beryllium-doped wurtzite ZnO (41.7% of cation sites), fully relaxed, single Zn₂₈Be₂₀O₄₈ SQS, single domain / LDA (remark: not checked against measurements) / e33 0.92 C/m² / e31 -0.56 C/m² / e15 -0.40 C/m² / e31,f piezoelectric coefficient of a substrate-clamped film -0.94 C/m²